First-principles data

According to SCAN+rVV10, Zr5VAu2 (space group No. 115) (remark: not the ground state; doubtful: it includes the strain energy of another functional's geometry) has an alloy formation enthalpy from the Pm-3n parent compounds V3Au and Zr3Au of 16.64 meV per atom. According to WC, Zr3V3Au2 (space group No. 155) (remark: doubtful: it includes the strain energy of another functional's geometry) has an alloy formation enthalpy from the Pm-3n parent compounds V3Au and Zr3Au of 43.18 meV per atom.